Simulation summary

CH₂CHOH(ads) on Cu(111) by rev-vdW-DF2 -> shortest C–Cu bond length between adsorbate and surface 2.31 Å, C–H bond length in the adsorbate 1.09 Å, carbon–carbon bond length in the adsorbate 1.36 Å, C–O bond length in the adsorbate 1.35 Å, O–H bond length in the adsorbate 0.98 Å